Simulation summary

Crystal	Space group	Method	Result
Ni2RuSe6	#14	r2SCAN	E_f -0.38 eV atom⁻¹
RbCu2Cl3	#63	r2SCAN+rVV10	magnetization M 0.00 Bohr magnetons per atom